Simulation summary

Compound & Space group & System & Theory & Theoretical E$_g$ [eV] \\
\hline
Sr2SnSe5 & P21212 & on the r2SCAN+rVV10 structure & G₀W₀@r2SCAN, plus r2SCAN's shift by spin-orbit coupling & 2.02 \\